First-principles data

Task: estimate the PBE+U result for BaF8Mn2 (space group I422).
Answer: calculated E_CBM − E_VBM over the mesh k-points only (may exceed the true Eg, taken as 0 if below 0.1 eV) 3.46 eV